DFT results

formula	space group	method	remark	ω_max(Γ) [1/cm]
lutetium oxyorthosilicate	C2/c, no. 15	hybrid DFT (HSE06)	without LO-TO splitting	984
ZnNiSi2O6	C2/c, no. 15	r2SCAN+U	without LO-TO splitting	1066
Zn3Te2Se	Cc	r2SCAN+rVV10	without LO-TO splitting	211
BaZn2Si2O7	Cmcm, no. 63	DFT (r2SCAN)	without LO-TO splitting	1027